1. GaCd2AgSe4 (Cm): HSE06 lattice constant a 15.50 Å, lattice constant b 4.205 Å, lattice constant c 7.443 Å, density 5.488 g/cm³, mean distance to the nearest neighbour 2.514 Å, β of the conventional cell 116.3 °; vs measured: GaCd2AgSe4 (orthorhombic wurtzite superstructure): density = 5.763 g/cm³ (calculated from lattice parameters)